Simulation summary

WC run on CuAu-ordered GaAlN2 [P-4m2], +4.5% shear strain between [110] and [001] finished: total energy per atom referenced to zero strain = 11.14 meV atom⁻¹, tangential stress = 7.196 GPa
MACE-MPA-0 (machine-learned potential) run on ZrCu2Al [Fm-3m], on the lattice of ZrCu2Cd finished: VRH shear modulus G = 50.61 GPa, Young's modulus E in the Hill approximation = 128.1 GPa, C11 = 141.2 GPa, C12 = 65.87 GPa, C44 = 61.68 GPa, Poisson's ratio (Voigt–Reuss–Hill average) = 0.265